With r2SCAN, we obtain for Sc20Si12C (space group P2/m) an enthalpy of formation of -0.82 eV/atom.

With r2SCAN, we obtain for Ni2RhS4 (space group Imma) a bulk elastic modulus of 95 GPa.